DFT results

## gas-phase dissociation Zr(tBu)Cl3 → Zr(tBu)Cl2 + Cl
B2GP-PLYP-D3(BJ)//ωB97X-D3(BJ) results
remark: not checked against measurements
BDE at 0 K: 5.14 eV

## gas-phase reaction Al(NEt2)3 → AlH(NEt2)2 + EtN=CHMe
transition-state theory on ωB97M(2)//PBE0-D3(BJ) results
remark: not checked against measurements
log10(k∞/s⁻¹) at 200 °C: -4.8
log10(k∞/s⁻¹) at 300 °C: -1.6
log10(k∞/s⁻¹) at 400 °C: 0.6

## dissociative electron ionisation of an isolated InH₂(AsH₃) molecule into InH₂⁺, neutral AsH₃ and 2 outgoing electrons
ωB97M-V//ωB97X-D3(BJ) results
remark: not checked against measurements
0 K thermochemical threshold energy: 6.88 eV

## the reaction SiF3N(CH3)2* → SiF2N(CH3)2* + F* on Si-terminated C49-TiSi2(021) (axes a < c < b)
r2SCAN+rVV10//rev-vdW-DF2 results
remark: the same calculation in rev-vdW-DF2 missed its lab check; DFT didn't follow the whole path
ETS − EIS, with the adsorbed reactant as initial state: 0.52 eV
ETS relative to the gas-phase reactant: -0.04 eV